First-principles data

Within LAK on r2SCAN geometries, a Ga atom (neighbours O at 1.78, 1.85 and 1.95 Å; H at 1.53 Å; nearest metal Ga at 3.17 Å; 1.53 Å from the defect) at an O vacancy holding two H (charge 0; as two H on metals; the missing O was bonded to 1 In and 2 Ga; nearest metals Ga at 1.6 Å, Ga at 2.1 Å, In at 2.4 Å, Ga at 3.2 Å and Ga at 3.6 Å) in amorphous InGaO_x (In/Ga = 1/5) (remark: such values missed their lab check; a learned potential made the glass; the sign means little, as η is near 1) is found to have a ⁷¹Ga QCC (C_Q) of -27.1 MHz and a quadrupole asymmetry parameter η of 0.95.
The N interstitial in titanium monocarbide (TiC) (space group Fm-3m, #225) (N on the C site with the host atom pushed off it, p(N2) = 1 bar, assuming no compound formation) was studied in r2SCAN+rVV10 on rescaled r2SCAN geometries (remark: not checked against measurements; the lowest interstitial has a host atom off its site, which may take a high barrier to reach; in the undisturbed crystal it would dissolve less, bind to vacancies much more strongly and perhaps move faster), where its base-10 logarithm of the solid solubility of nitrogen at 100 °C in atoms per matrix atom equals -17.2, its base-10 logarithm of the solid solubility of nitrogen at 400 °C in atoms per matrix atom equals -11.1 and its base-10 logarithm of the solid solubility of nitrogen at 800 °C in atoms per matrix atom equals -8.1.
Within PBEsol on HSE06 geometries, F on O's site next to Ti on Zr's site in monoclinic ZrO2 (space group P21/c) (charge 0, spin 1/2, on the O site with 3 Zr at a mean 2.09 Å, about C1 symmetry, nucleus: Zr with 7 O at 2.06 to 2.29 Å, 3.38 Å from the atom with the most spin) is found to have a Voronoi spin population of the atom of 0.009 electrons.
Substitutional Se next to substitutional Al in diamond cubic silicon (charge 0, spin 1/2, about C3v symmetry, nucleus: Al with 3 Si at 2.41 Å and 1 Se at 2.55 Å, part of the defect, 4.04 Å from the atom with the most spin) was studied in hybrid DFT (HSE06) (remark: probably depends on the cell's size), where its ²⁷Al nuclear quadrupole coupling constant (NQCC) equals 19.3 MHz, its η equals 0.00, its Voronoi spin population of the atom equals 0.024 electrons and its p-orbital spin population in the atom's PAW sphere equals 0.005 electrons.